First-principles data

Q: What does r²SCAN+rVV10 give for a top Ni atom (originally bonded to 5 Cl) carrying 2 acac (the surface has 2 Cl fewer) on NiCl$_{2}$(10$\bar{1}$4) surface (surface unit cell of 1.44 nm²)?
A: The Bader charge of the Ni atom is 1.27 e, the total Bader charge of the ligands is -1.28 e, the outward displacement of the Ni atom is 0.29 Å, the length of the Ni atom's shortest bond to the surface is 2.36 Å and the number of the Ni atom's remaining bonds to the surface is 3.